Simulation summary

| compound | symmetry | theory | result |
|---|---|---|---|
| Ir3Si | I4/mcm, no. 140 | r²SCAN | EFG tensor eigenvalue Vzz for Si -2.42 ×10²¹ V/m²; EFG asymmetry parameter η at the Si site 0.00 |
| SnCa2Br6 | R-3m, no. 166 | HSE06 | calculated band gap 3.03 eV |
| Co2NbSc2 | Immm, no. 71 | r²SCAN | logarithmic volume derivative of the magnetic moment 10.9; hydrostatic bulk modulus 112 GPa |
| MgPtAgZn | F-43m | r²SCAN | calculated fundamental gap including spin–orbit effects 0.00 eV |